DFT results

crystal; space group; theory; result; measured
AlGaInBAs2N2; P1, no. 1; PBEsol; "crystallographic density Dx 5.440 g/cm³; mean nearest-neighbor separation 1.906 Å; lattice constant a 4.502 Å; length of lattice vector b 5.429 Å; c-axis lattice parameter 5.702 Å; average distance from As to the nearest atom 2.322 Å"; -
SnZn2O4; Imma, no. 74; HSE06; "crystallographic density Dx 6.348 g/cm³; mean nearest-neighbor separation 1.999 Å; lattice constant a 6.091 Å; length of lattice vector b 12.41 Å; c-axis lattice parameter 8.679 Å; mean bond length at the Sn site for 4-fold coordination 1.958 Å"; SnZn2O4 (spinel, Fd-3m): density 6.393 g/cm³ (X-ray density)